Computed values

Compound  Symmetry  Case  Functional  Remark  Result
hydroxylated anatase TiO₂(001) slab with 4.7 terminally bound OH per nm² of surface  -  surface Ti atom (bonded to 5 O, and to O of the adsorbate; 1.6 Å below the adsorbate-free surface's top heavy atom; Ti-O 1.85 to 2.04 Å, Ti-adsorbate O 2.01 Å) beside the adsorbed product of the step OH* + MeSO3H → O3SMe* + H2O, coverage 0.78 per nm²  r2SCAN on r2SCAN+rVV10 geometries  the real surface's full reconstruction is left out; the product may have lower forms  ground-state Bader charge of Ti 2.35 e; Ti Bader charge (core-hole state, incl. hole charge) 2.15 e
Pd₂Si  P6̄2m, no. 189  titanium interstitial defect (Tiᵢ)  r²SCAN  -  Bader charge on Ti 1.40 e; local magnetic moment on Ti 0 Bohr magnetons; defect relaxation volume 18.0 Å3; nearest Ti–Pd separation 2.46 Å; nearest Ti–Si separation 2.58 Å
clean (0001) surface of titanium  -  surface Ti atom (bonded to 9 Ti, and to 2 Cl and W of the adsorbate; 0.3 Å above the adsorbate-free surface's top heavy atom; one of 2 alike) beside the adsorbed product of the step WCl5 → WCl4* + Cl*, coverage 0.84 per nm²  r2SCAN on r2SCAN+rVV10 geometries  the product may have lower forms  ground-state Bader charge of Ti 0.57 e; Ti Bader charge (core-hole state, incl. hole charge) 0.00 e